Relaxed structures from a DFT study of these cases:
- Al on Si's site with added H near the interface of nitrided SiO2 on the polar faces of 4H-SiC
- Al on Si's site near the interface of nitrided SiO2 on the polar faces of 4H-SiC

They can include metastable forms and reference structures, such as a clean host or a free molecule. Learned potentials proposed many of the starting structures, and made any amorphous part.

A periodic cell (AlC83H4N13O62Si121, charge -1, net moment 1 μB), relaxed in r2SCAN:
284
Lattice="11.0972 0 0 -0.4268 11.089 0 -0.4669 -0.38 26.8402" pbc="T T T"
C 7.983 0.698 0.546
C 2.018 2.058 0.722
C 3.285 7.287 0.702
C 0.205 7.947 0.693
C 10.123 2.941 0.802
C 6.337 6.518 0.762
N 4.999 1.382 0.921
C 1.212 5.055 0.867
N 8.368 8.789 0.891
N 5.398 9.564 0.862
N 2.445 10.249 0.943
N 10.539 10.969 0.902
N 7.085 3.607 0.969
N 4.186 4.286 0.976
N 9.248 5.823 1.004
Si 9.721 1.141 1.315
Si 5.022 7.855 1.287
Si 1.991 8.548 1.339
Si 10.041 9.287 1.302
Si 7.092 10.013 1.259
Si 1.57 0.322 1.373
Si 6.68 1.897 1.361
Si 3.752 2.587 1.368
Si 0.756 3.333 1.431
Si 8.771 4.13 1.439
Si 5.838 4.778 1.44
Si 2.938 5.517 1.435
Si 8.047 7.078 1.41
Si 4.139 10.76 1.371
Si -0.161 6.246 1.475
C 9.678 1.133 3.218
C 6.704 1.859 3.248
C 4.989 7.775 3.203
C 1.988 8.498 3.234
C 10.122 9.237 3.212
C 7.125 10.031 3.189
C 1.574 0.38 3.256
C 3.708 2.591 3.262
C 0.741 3.333 3.298
C 8.827 4.088 3.304
C 5.852 4.83 3.303
C 2.877 5.565 3.3
C -0.125 6.289 3.323
C 7.973 7.057 3.281
C 4.139 10.734 3.255
Si 8.838 10.485 3.849
Si 6.273 0.143 3.873
Si 3.284 0.869 3.891
Si 0.296 1.6 3.887
Si 8.403 2.354 3.883
Si 5.423 3.092 3.9
Si 2.452 3.829 3.915
Si 10.541 4.564 3.921
Si 7.554 5.329 3.92
Si 4.581 6.063 3.905
Si 1.586 6.788 3.904
Si 9.684 7.539 3.905
Si 6.7 8.299 3.861
Si 3.705 9.01 3.864
Si 0.718 9.741 3.875
C 6.277 0.138 5.782
C 3.291 0.874 5.79
C 0.302 1.608 5.782
C 8.414 2.351 5.784
C 5.433 3.094 5.791
C 2.449 3.835 5.8
C 10.55 4.57 5.804
C 7.558 5.325 5.804
C 4.582 6.065 5.795
C 1.589 6.792 5.8
C 9.689 7.538 5.795
C 6.696 8.284 5.771
C 3.712 9.004 5.776
C 0.728 9.736 5.777
C 8.838 10.481 5.758
Si 1.582 0.371 6.4
Si 9.691 1.111 6.394
Si 6.709 1.86 6.412
Si 3.729 2.601 6.41
Si 0.736 3.336 6.406
Si 8.834 4.084 6.404
Si 5.853 4.825 6.419
Si 2.877 5.564 6.412
Si -0.128 6.306 6.409
Si 7.979 7.051 6.415
Si 4.997 7.786 6.415
Si 2.008 8.514 6.421
Si 10.117 9.26 6.412
Si 7.129 10 6.403
Si 4.142 10.73 6.411
C 1.583 0.369 8.285
C 9.688 1.108 8.278
C 6.705 1.865 8.308
C 3.733 2.607 8.292
C 0.735 3.342 8.291
C 8.827 4.092 8.281
C 5.847 4.825 8.312
C 2.878 5.566 8.295
C -0.134 6.314 8.29
C 7.979 7.047 8.312
C 4.993 7.781 8.312
C 2.005 8.515 8.325
C 10.117 9.264 8.31
C 7.124 9.998 8.302
C 4.137 10.729 8.314
Si -0.118 -0.102 8.941
Si 7.984 0.632 8.934
Si 4.996 1.369 8.939
Si 2.033 2.086 8.887
Si 10.093 2.842 8.868
Si 7.13 3.596 8.934
Si 4.143 4.331 8.946
Si 1.163 5.101 8.889
Si 9.266 5.809 8.931
Si 6.272 6.551 8.944
Si 8.408 8.775 8.938
Si 5.418 9.499 8.947
Si 3.289 7.283 8.956
Si 0.291 8.028 8.957
Si 2.426 10.238 8.96
C 2.042 2.084 10.747
C 10.085 2.843 10.721
C -0.112 -0.09 10.849
C 7.984 0.638 10.834
C 4.99 1.37 10.838
C 7.136 3.602 10.834
C 1.164 5.118 10.753
C 9.269 5.807 10.838
C 6.274 6.55 10.846
C 8.404 8.783 10.83
C 4.146 4.335 10.86
C 3.283 7.274 10.862
C 0.277 8.027 10.87
C 5.408 9.49 10.852
C 2.416 10.234 10.878
Si 0.731 3.348 11.153
Si 9.706 1.15 11.44
Si 6.698 1.876 11.443
Si 8.864 4.069 11.439
Si 7.989 7.054 11.442
Si 1.59 0.416 11.516
Si 3.703 2.607 11.463
Si 5.864 4.827 11.479
Si 2.844 5.549 11.491
Si -0.122 6.287 11.488
Si 4.984 7.757 11.497
Si 1.987 8.493 11.507
Si 10.104 9.286 11.489
Si 7.113 10.004 11.456
Si 4.131 10.73 11.469
C 0.73 3.362 12.879
C 9.723 1.178 13.342
C 6.682 1.889 13.317
C 7.995 7.054 13.317
C 7.093 10.019 13.349
C 3.704 2.631 13.377
C 8.899 4.055 13.364
C 5.905 4.837 13.401
C 2.828 5.5 13.442
C -0.132 6.266 13.449
C 4.981 7.725 13.432
C 2.015 8.435 13.383
C 10.037 9.3 13.377
C 4.125 10.715 13.367
C 1.609 0.514 13.471
Si 6.243 0.163 13.944
Si 0.361 1.863 13.887
Si 8.406 2.361 13.928
Si 2.217 3.743 13.894
Si -0.376 4.401 13.901
Si 7.658 5.332 13.922
Si 9.672 7.596 13.949
Si 3.685 8.976 13.935
Si 8.795 10.552 13.94
Si 3.328 0.914 13.992
Si 5.425 3.136 13.986
Si 6.704 8.269 13.976
Al 0.718 9.779 14.033
Si 4.553 5.967 14.058
Si 1.571 6.741 14.061
C 0.737 3.318 15.199
O 7.946 5.445 15.548
H 6.731 8.265 15.461
O 3.622 0.973 15.642
O 8.383 2.191 15.575
O 3.502 8.942 15.585
O 8.555 10.734 15.593
N 6.294 0.409 15.697
O 4.542 5.69 15.712
N 9.557 7.753 15.694
N 5.373 3.107 15.758
N 1.58 6.825 15.882
N 0.774 9.488 16.056
Si 7.918 0.751 16.192
Si 5.053 1.467 16.289
H 0.722 3.288 16.29
Si 8.987 6.294 16.434
Si 2.212 8.367 16.355
H 0.941 10.41 16.469
Si 5.006 4.495 16.732
O 10.348 5.414 16.743
Si 10.425 8.709 16.812
Si 0.596 6.227 17.215
O 6.115 5.171 17.724
O 8.22 6.776 17.748
O 7.919 0.855 17.778
O 3.911 3.927 17.838
O -0.001 7.631 17.822
O 4.917 1.514 17.913
O 2.661 8.314 17.882
O 9.696 9.645 17.901
Si 6.875 6.346 18.525
O 1.173 5.623 18.632
Si 3.999 2.581 18.749
O 5.959 7.676 18.704
O 0.318 0.582 18.786
O 2.523 1.947 18.94
Si 7.62 0.408 19.288
O 2.087 10.37 19.341
Si 9.998 10.465 19.261
Si 2.503 8.805 19.404
O 6.055 10.333 19.355
Si 1.747 0.696 19.556
O 9.023 -0.155 19.832
Si 5.564 8.83 19.773
O 7.442 5.805 19.931
Si 0.688 6.345 20.05
O 7.378 1.761 20.131
O 10.146 6.199 20.134
O 1.45 7.806 20.132
O 3.974 8.775 20.054
O 4.599 2.8 20.224
O -0.386 9.796 20.586
Si 8.798 5.521 20.769
O 8.912 3.893 20.89
O 1.432 0.836 21.148
O 6.27 8.425 21.159
Si 7.889 2.715 21.353
O 1.191 5.616 21.408
Si 5.103 2.617 21.748
Si 0.209 10.673 21.847
O 6.518 3.397 21.906
O 5.431 1.077 22.153
O 8.556 6.163 22.219
O 7.623 10.401 22.166
O 8.614 1.827 22.497
Si 6.62 9.196 22.524
O 3.951 3.114 22.747
O 10.529 0.086 22.769
O 1.259 9.904 22.806
Si 8.966 0.33 23.014
Si 1.278 5.772 23.016
O 5.31 9.812 23.23
O 2.322 6.924 23.443
Si 5.282 0.238 23.535
Si 7.721 6.602 23.513
O 7.327 8.157 23.493
O 1.817 4.369 23.578
O 6.393 5.691 23.665
O -0.122 6.121 23.728
O 3.718 0.222 23.859
Si 3.172 3.651 24.054
Si 2.038 10.357 24.17
O 8.62 0.002 24.573
O 4.579 7.303 24.65
O 6.148 0.862 24.768
O 4.202 4.664 24.776
Si 5.29 5.854 24.831
O 8.629 6.513 24.821
Si 2.986 7.516 24.79
O 2.583 9.056 24.924
O 1.501 0.127 25.124
O 2.642 2.514 25.068
Si 10.122 6.039 25.11
O -0.061 2.143 25.201
O 8.272 2.359 25.34
O 9.987 4.454 25.45
Si 7.604 0.859 25.531
Si 1.412 1.645 25.698
Si 9.734 2.9 25.833
O 2.532 6.696 26.116
O -0.289 7.142 26.115
O 6.118 5.879 26.204
H 0.793 4.681 26.618

A periodic cell (AlC83H4N13O62Si121, charge -1, net moment 1 μB), relaxed in r2SCAN:
284
Lattice="11.0972 0 0 -0.4268 11.089 0 -0.4669 -0.38 26.8402" pbc="T T T"
C 7.986 0.704 0.539
C 2.022 2.06 0.721
C 3.283 7.288 0.695
C 0.205 7.951 0.686
C 10.127 2.942 0.799
C 6.337 6.52 0.759
N 5.002 1.38 0.92
C 1.213 5.06 0.864
N 8.371 8.788 0.885
N 5.402 9.568 0.865
N 2.447 10.252 0.941
N 10.541 10.973 0.897
N 7.091 3.612 0.968
N 4.189 4.287 0.973
N 9.246 5.827 1.004
Si 9.726 1.137 1.311
Si 6.678 1.905 1.348
Si 5.023 7.856 1.285
Si 1.991 8.553 1.333
Si 10.043 9.291 1.298
Si 7.101 10.009 1.255
Si 1.573 0.325 1.366
Si 3.755 2.591 1.366
Si 0.761 3.335 1.43
Si 8.773 4.139 1.432
Si 5.838 4.78 1.438
Si 2.941 5.517 1.43
Si 8.045 7.079 1.407
Si 4.136 10.76 1.363
Si -0.162 6.252 1.466
C 1.574 0.38 3.249
C 9.679 1.137 3.212
C 6.706 1.859 3.237
C 4.989 7.776 3.198
C 1.989 8.499 3.227
C 10.121 9.241 3.208
C 7.125 10.032 3.182
C 4.139 10.736 3.247
C 3.71 2.594 3.258
C 0.742 3.337 3.292
C 8.826 4.092 3.296
C 5.851 4.832 3.301
C 2.879 5.566 3.294
C -0.123 6.29 3.314
C 7.975 7.06 3.278
Si 8.832 10.49 3.847
Si 6.273 0.144 3.879
Si 3.284 0.872 3.893
Si 0.295 1.607 3.886
Si 8.401 2.357 3.89
Si 5.424 3.093 3.9
Si 2.45 3.832 3.915
Si 10.541 4.565 3.923
Si 7.552 5.332 3.925
Si 4.579 6.066 3.91
Si 1.587 6.788 3.91
Si 9.685 7.54 3.907
Si 6.695 8.301 3.863
Si 3.707 9.009 3.867
Si 0.718 9.74 3.874
C 6.273 0.143 5.777
C 3.287 0.876 5.782
C 0.294 1.61 5.771
C 8.404 2.356 5.779
C 5.43 3.098 5.784
C 2.444 3.837 5.794
C 10.541 4.574 5.796
C 7.551 5.329 5.802
C 4.575 6.068 5.795
C 1.582 6.791 5.794
C 9.682 7.538 5.787
C 6.69 8.287 5.769
C 3.707 9.008 5.771
C 0.722 9.737 5.766
C 8.83 10.483 5.75
Si 1.577 0.373 6.394
Si 9.682 1.116 6.391
Si 6.701 1.864 6.421
Si 3.727 2.604 6.408
Si 0.728 3.341 6.403
Si 8.827 4.089 6.41
Si 5.846 4.828 6.428
Si 2.871 5.565 6.421
Si -0.134 6.307 6.414
Si 7.973 7.054 6.422
Si 4.99 7.79 6.425
Si 2.002 8.514 6.42
Si 10.111 9.258 6.408
Si 7.122 10.003 6.412
Si 4.139 10.735 6.413
C 1.579 0.369 8.27
C 9.678 1.115 8.262
C 6.698 1.867 8.31
C 3.736 2.609 8.278
C 0.726 3.347 8.273
C 8.82 4.095 8.279
C 5.841 4.827 8.313
C 2.872 5.565 8.296
C -0.139 6.314 8.287
C 7.973 7.051 8.309
C 4.987 7.787 8.313
C 2 8.51 8.308
C 10.11 9.259 8.291
C 7.119 10.001 8.303
C 4.139 10.735 8.303
Si -0.137 -0.105 8.911
Si 7.98 0.636 8.944
Si 2.032 2.099 8.86
Si 10.089 2.845 8.868
Si 7.124 3.598 8.944
Si 1.156 5.1 8.899
Si 9.26 5.813 8.938
Si 8.404 8.778 8.947
Si 2.435 10.228 8.939
Si 4.988 1.37 8.954
Si 4.137 4.329 8.959
Si 6.266 6.555 8.954
Si 3.282 7.284 8.966
Si 0.287 8.03 8.957
Si 5.412 9.505 8.965
C 2.048 2.104 10.706
C 10.084 2.846 10.716
C -0.142 -0.099 10.797
C 7.984 0.644 10.838
C 7.131 3.603 10.834
C 1.156 5.111 10.758
C 9.263 5.812 10.834
C 6.267 6.554 10.846
C 8.403 8.787 10.832
C 2.434 10.214 10.837
C 4.98 1.371 10.855
C 4.138 4.326 10.867
C 3.275 7.275 10.862
C 0.275 8.031 10.857
C 5.4 9.501 10.869
Si 0.729 3.337 11.17
Si 1.581 0.402 11.329
Si 9.713 1.155 11.448
Si 8.86 4.075 11.444
Si 6.694 1.878 11.46
Si 3.691 2.599 11.501
Si 5.856 4.829 11.487
Si 2.839 5.549 11.502
Si -0.127 6.296 11.493
Si 7.984 7.059 11.454
Si 4.976 7.762 11.513
Si 1.977 8.497 11.528
Si 10.111 9.286 11.505
Si 7.113 10.009 11.475
Si 4.116 10.738 11.513
C 0.742 3.317 12.896
C 9.736 1.188 13.336
C 6.683 1.893 13.33
C 7.993 7.062 13.319
C 3.677 2.616 13.425
C 8.897 4.067 13.357
C 5.896 4.84 13.393
C 2.823 5.509 13.432
C -0.136 6.279 13.428
C 4.974 7.734 13.434
C 1.997 8.456 13.385
C 10.061 9.313 13.376
C 7.096 10.028 13.361
C 4.088 10.734 13.424
Si 8.42 2.368 13.929
Si 2.2 3.765 13.918
Si -0.376 4.431 13.891
Si 7.65 5.339 13.929
Si 8.823 10.555 13.94
Si 6.249 0.169 13.98
Si 0.336 1.908 14.02
Si 5.429 3.141 14.006
Si 9.674 7.609 13.976
Si 6.699 8.275 13.985
Si 3.658 8.97 13.974
Si 4.547 5.975 14.059
Si 1.563 6.74 14.091
Si 3.323 0.934 14.2
Al 0.709 9.768 14.243
C 1.54 0.59 14.429
C 0.678 3.453 15.211
H 1.503 0.599 15.533
H 6.719 8.271 15.468
O 8.456 2.2 15.574
O 7.913 5.441 15.552
O 3.477 8.869 15.604
O 8.64 10.734 15.592
N 6.404 0.419 15.725
O 4.555 5.685 15.704
N 9.527 7.731 15.707
O 3.818 1.02 15.778
N 5.481 3.145 15.771
N 1.61 6.702 15.891
N 0.769 9.313 16.075
Si 8.026 0.751 16.201
H 0.653 3.465 16.299
Si 5.234 1.518 16.364
Si 8.975 6.281 16.442
Si 2.142 8.329 16.376
Si 5.023 4.508 16.738
O 10.309 5.364 16.738
Si -0.599 8.666 16.82
Si 0.59 6.146 17.201
O 8.018 0.866 17.788
O 3.91 3.905 17.809
O 6.096 5.176 17.765
O 8.221 6.739 17.771
O -0.021 7.524 17.846
O 2.692 8.175 17.884
O 9.702 9.558 17.932
O 5.115 1.597 17.989
Si 6.874 6.348 18.545
O 1.154 5.532 18.634
Si 4.044 2.579 18.745
O 5.97 7.684 18.699
O 0.314 0.564 18.799
O 2.606 1.853 18.877
Si 10.014 10.421 19.249
Si 7.66 0.394 19.28
O 2.076 10.292 19.288
O 6.072 10.341 19.327
Si 2.516 8.738 19.367
Si 1.779 0.633 19.495
O 9.042 -0.193 19.849
Si 5.567 8.842 19.753
O 7.425 5.816 19.966
Si 0.686 6.308 20.021
O 7.394 1.736 20.143
O 10.143 6.185 20.149
O 1.472 7.75 20.136
O 3.983 8.774 20.05
O 4.563 2.85 20.248
O -0.37 9.77 20.595
Si 8.797 5.513 20.767
O 8.911 3.884 20.881
O 1.508 0.793 21.107
O 6.287 8.448 21.142
Si 7.898 2.705 21.348
O 1.181 5.581 21.402
Si 5.101 2.624 21.747
Si 0.243 10.669 21.817
O 6.526 3.381 21.912
O 5.408 1.074 22.143
O 8.568 6.127 22.239
O 7.649 10.402 22.193
O 8.624 1.836 22.513
Si 6.634 9.199 22.51
O 10.571 0.121 22.745
O 3.974 3.12 22.781
O 1.266 9.902 22.816
Si 9.008 0.341 23.005
Si 1.281 5.761 22.996
O 5.322 9.81 23.224
O 2.336 6.908 23.437
Si 5.286 0.233 23.52
Si 7.721 6.596 23.507
O 7.322 8.148 23.484
O 1.816 4.368 23.596
O 6.389 5.689 23.673
O -0.108 6.128 23.73
O 3.733 0.209 23.896
Si 3.177 3.66 24.064
Si 2.04 10.35 24.172
O 8.673 0.027 24.58
O 4.579 7.312 24.682
O 6.167 0.856 24.752
O 4.194 4.676 24.805
Si 5.29 5.859 24.834
O 8.627 6.518 24.825
Si 2.98 7.509 24.784
O 2.562 9.043 24.941
O 1.508 0.125 25.136
O 2.653 2.521 25.087
Si 10.124 6.049 25.095
O -0.053 2.154 25.211
O 8.269 2.376 25.348
Si 7.619 0.864 25.505
O 9.991 4.466 25.462
Si 1.421 1.646 25.691
Si 9.736 2.911 25.823
O 2.525 6.688 26.117
O -0.289 7.148 26.114
O 6.128 5.877 26.208
H 0.793 4.685 26.615

A periodic cell (AlC83H4N13O62Si121, charge -2), relaxed in r2SCAN:
284
Lattice="11.0972 0 0 -0.4268 11.089 0 -0.4669 -0.38 26.8402" pbc="T T T"
C 7.981 0.701 0.543
C 2.022 2.058 0.715
C 3.28 7.285 0.694
C 0.202 7.946 0.685
C 10.124 2.937 0.798
C 6.333 6.513 0.755
N 5 1.376 0.921
C 1.21 5.056 0.863
N 8.37 8.784 0.885
N 5.4 9.564 0.864
N 2.445 10.248 0.94
N 10.539 10.969 0.896
N 7.089 3.607 0.968
N 4.188 4.283 0.97
N 9.245 5.822 1.002
Si 9.724 1.133 1.315
Si 5.021 7.851 1.287
Si 1.989 8.549 1.336
Si 10.041 9.287 1.302
Si 7.099 10.005 1.261
Si 1.572 0.322 1.368
Si 6.676 1.901 1.356
Si 3.753 2.587 1.369
Si 0.759 3.331 1.431
Si 8.771 4.134 1.436
Si 5.836 4.775 1.441
Si 2.938 5.513 1.432
Si 8.043 7.074 1.407
Si 4.134 10.756 1.367
Si -0.164 6.248 1.47
C 1.573 0.377 3.249
C 9.679 1.132 3.212
C 6.706 1.855 3.24
C 4.988 7.771 3.197
C 1.987 8.495 3.227
C 10.121 9.237 3.209
C 7.124 10.028 3.183
C 4.137 10.732 3.248
C 3.708 2.59 3.257
C 0.741 3.333 3.291
C 8.827 4.087 3.297
C 5.851 4.827 3.3
C 2.877 5.562 3.293
C -0.124 6.286 3.315
C 7.976 7.055 3.276
Si 6.272 0.139 3.885
Si 3.282 0.868 3.899
Si 0.295 1.603 3.893
Si 8.403 2.352 3.897
Si 5.422 3.088 3.906
Si 2.449 3.827 3.92
Si 10.543 4.561 3.93
Si 7.552 5.327 3.928
Si 4.578 6.061 3.913
Si 1.586 6.785 3.916
Si 9.686 7.537 3.913
Si 6.695 8.296 3.866
Si 3.705 9.005 3.871
Si 0.717 9.737 3.882
Si 8.833 10.486 3.854
C 6.272 0.137 5.777
C 3.286 0.872 5.784
C 0.296 1.606 5.775
C 8.409 2.35 5.782
C 5.428 3.093 5.785
C 2.444 3.833 5.794
C 10.544 4.569 5.8
C 7.554 5.323 5.8
C 4.576 6.061 5.792
C 1.584 6.79 5.797
C 9.686 7.536 5.792
C 6.692 8.281 5.765
C 3.707 9.003 5.77
C 0.723 9.736 5.771
C 8.833 10.48 5.752
Si 1.577 0.37 6.412
Si 9.687 1.11 6.406
Si 6.703 1.86 6.425
Si 3.723 2.599 6.42
Si 0.731 3.335 6.418
Si 8.831 4.083 6.418
Si 5.849 4.823 6.431
Si 2.87 5.561 6.427
Si -0.131 6.303 6.425
Si 7.976 7.049 6.427
Si 4.992 7.783 6.424
Si 2.003 8.513 6.432
Si 10.115 9.258 6.423
Si 7.125 9.998 6.412
Si 4.137 10.729 6.421
C 1.582 0.369 8.28
C 9.687 1.106 8.274
C 6.702 1.864 8.303
C 3.73 2.605 8.286
C 0.731 3.339 8.282
C 8.826 4.09 8.28
C 5.848 4.822 8.308
C 2.872 5.56 8.294
C -0.134 6.309 8.292
C 7.98 7.045 8.307
C 4.991 7.777 8.302
C 2.003 8.513 8.316
C 10.117 9.262 8.304
C 7.123 9.994 8.293
C 4.135 10.728 8.306
Si 7.982 0.629 8.942
Si 4.992 1.367 8.95
Si 2.028 2.088 8.904
Si 10.095 2.84 8.886
Si 7.132 3.593 8.949
Si 1.159 5.089 8.915
Si 9.267 5.805 8.949
Si 8.41 8.774 8.95
Si -0.118 -0.103 8.958
Si 4.142 4.328 8.958
Si 6.271 6.548 8.954
Si 3.285 7.28 8.964
Si 0.29 8.025 8.972
Si 5.415 9.496 8.953
Si 2.424 10.236 8.974
C 2.043 2.086 10.744
C 10.084 2.84 10.723
C -0.109 -0.09 10.844
C 7.98 0.632 10.82
C 4.987 1.368 10.834
C 7.142 3.599 10.836
C 1.16 5.097 10.77
C 9.271 5.803 10.84
C 6.277 6.547 10.84
C 3.281 7.271 10.847
C 8.409 8.781 10.826
C 5.407 9.484 10.84
C 4.151 4.332 10.851
C 0.278 8.024 10.863
C 2.417 10.232 10.866
Si 0.725 3.321 11.226
Si 1.593 0.419 11.547
Si 9.706 1.145 11.462
Si 6.697 1.87 11.45
Si 3.698 2.608 11.478
Si 8.876 4.066 11.469
Si 5.867 4.823 11.487
Si 2.846 5.546 11.499
Si -0.118 6.285 11.511
Si 7.994 7.053 11.454
Si 4.981 7.752 11.501
Si 1.985 8.495 11.524
Si 10.114 9.291 11.513
Si 7.113 10 11.46
Si 4.128 10.723 11.475
C 0.707 3.277 12.947
C 9.695 1.166 13.315
C 6.68 1.886 13.313
C 8.001 7.053 13.315
C 7.086 10.008 13.336
C 1.634 0.503 13.426
C 3.709 2.634 13.374
C 8.91 4.057 13.386
C 5.91 4.835 13.395
C 2.836 5.499 13.408
C -0.127 6.27 13.438
C 4.981 7.72 13.417
C 2.011 8.432 13.371
C 10.046 9.309 13.377
C 4.131 10.708 13.357
Si 6.241 0.155 13.938
Si 8.419 2.347 13.922
Si 2.208 3.752 13.905
Si -0.331 4.399 13.942
Si 7.665 5.332 13.934
Si 3.671 8.967 13.938
Si 8.793 10.554 13.935
Si 3.316 0.906 13.979
Si 5.423 3.131 13.981
Si 4.547 5.964 14.042
Si 9.686 7.607 13.965
Si 6.701 8.265 13.969
Si 0.355 1.758 14.14
Si 1.579 6.732 14.074
Al 0.727 9.809 14.142
C 0.859 3.544 15.255
H 0.083 1.011 15.429
H 6.714 8.263 15.451
O 3.625 0.979 15.619
O 8.373 2.181 15.57
O 7.917 5.468 15.559
O 3.5 8.908 15.573
O 8.499 10.698 15.579
N 6.284 0.405 15.689
O 4.551 5.682 15.694
N 9.533 7.765 15.695
N 5.374 3.103 15.753
N 1.623 6.769 15.872
N 0.78 9.42 15.994
Si 7.911 0.739 16.177
Si 5.042 1.46 16.271
H 0.904 3.606 16.345
Si 2.14 8.409 16.322
Si 8.973 6.326 16.439
Si 4.992 4.488 16.718
O 10.307 5.416 16.75
Si -0.578 8.736 16.757
Si 0.602 6.199 17.165
O 6.089 5.158 17.734
O 7.907 0.844 17.77
O 3.895 3.919 17.827
O 8.189 6.782 17.76
O 0.015 7.602 17.793
O 2.666 8.298 17.849
O 4.9 1.504 17.901
O 9.723 9.607 17.889
Si 6.848 6.34 18.517
O 1.155 5.59 18.611
Si 3.974 2.567 18.723
O 5.917 7.658 18.715
O 0.245 0.618 18.851
O 2.5 1.946 18.946
Si 9.979 10.433 19.233
Si 7.607 0.37 19.263
Si 2.469 8.801 19.346
O 6.011 10.327 19.343
O 2.037 10.362 19.322
Si 1.71 0.69 19.533
O 8.981 -0.244 19.819
Si 5.511 8.827 19.755
O 7.41 5.802 19.937
Si 0.668 6.349 19.991
O 7.379 1.718 20.135
O 10.125 6.193 20.122
O 1.431 7.801 20.111
O 3.928 8.786 20.05
O 4.586 2.781 20.207
O -0.41 9.779 20.59
Si 8.783 5.508 20.737
O 8.898 3.878 20.865
O 1.447 0.815 21.151
O 6.221 8.435 21.155
Si 7.887 2.695 21.328
O 1.166 5.627 21.38
Si 5.096 2.597 21.718
Si 0.203 10.659 21.823
O 6.514 3.368 21.895
O 5.412 1.057 22.15
O 8.555 6.121 22.214
O 7.605 10.399 22.18
O 8.615 1.827 22.497
Si 6.601 9.19 22.51
O 3.96 3.103 22.742
O 10.53 0.075 22.77
O 1.239 9.89 22.814
Si 8.969 0.327 22.999
Si 1.273 5.771 22.974
O 5.309 9.802 23.262
O 2.328 6.909 23.434
Si 5.271 0.229 23.531
O 1.813 4.367 23.547
Si 7.717 6.589 23.487
O 7.318 8.141 23.467
O 6.385 5.682 23.665
O -0.112 6.122 23.726
O 3.712 0.208 23.88
Si 3.167 3.651 24.026
Si 2.023 10.345 24.161
O 8.626 0.015 24.572
O 4.573 7.302 24.672
O 6.137 0.866 24.768
O 4.186 4.666 24.77
Si 5.282 5.849 24.823
O 8.623 6.511 24.805
Si 2.976 7.507 24.78
O 2.559 9.042 24.931
O 1.498 0.121 25.132
O 2.635 2.524 25.059
Si 10.118 6.043 25.09
O -0.063 2.148 25.208
O 8.262 2.368 25.347
Si 7.596 0.863 25.511
O 9.983 4.46 25.456
Si 1.415 1.644 25.684
Si 9.728 2.904 25.823
O 2.523 6.688 26.115
O -0.299 7.143 26.111
O 6.112 5.861 26.202
H 0.79 4.683 26.614
